Computed values

(010) CsRbSiBrI₅ surface in #44, 11.9 Å film by HSE06@PBE => EA 5.00 eV
LiZnP, (110)-oriented slab, about 8 Å thick, with Hg for the outermost Li by PBEsol => DOS within ~0.2 eV of EF 0.365 states/eV per atom
rhombohedral Bi₂Se₃, two-dimensional crystal, 3 layers by r2SCAN+rVV10 => E_vac − E_VBM 5.70 eV
ordered Hf₀.₅Zr₀.₅N in #2, Cl at the N position (next to 4 Hf and 2 Zr), 1 in 16 by r²SCAN => DOS within ~0.4 eV of EF 0.320 states/eV per atom